Task: estimate the r2SCAN+rVV10 result for a manganese-on-germanium substitution (Mn$_{Ge}$) in ordered GeSe$_{0.75}$S$_{0.25}$ in #2 (ordered alloy, Wyckoff position 2i with 1 S and 2 Se neighbors at an average distance of 2.53 Å).
Answer: net atomic charge of Mn from Bader analysis, defect charge state 0 1.15 e

Task: estimate the r2SCAN+rVV10 result for an interstitial manganese atom (Mn$_{i}$) in Bi$_3$SbTe$_6$ in #166 (ordered alloy).
Answer: net atomic charge of Mn from Bader analysis, defect charge state +2 0.99 e

Task: estimate the r2SCAN result for a manganese-on-magnesium substitution (Mn$_{Mg}$) in ordered Mg$_{0.125}$Zn$_{0.875}$Se in #216 (ordered alloy).
Answer: net atomic charge of Mn from Bader analysis, defect charge state 0 1.13 e